Computed values

| Formula | Symmetry | System | Functional | Electronic DOS in a window of about ±0.2 eV centered on the Fermi energy [states/eV per atom] |
|---|---|---|---|---|
| monoclinic Co2Ag2Al3 | No. 8 | - | SCAN | 0.440 |
| AuPdSn2 | - | film with its surfaces parallel to the (11-20) planes, thickness: approx. 8 Å | GGA-PBE | 0.642 |
| hexagonal MoN | No. 194 | - | GGA-PBE | 0.370 |
| (110) δ′-Ti2N surface | - | 7.3 Å thick film | GGA-PBE | 0.905 |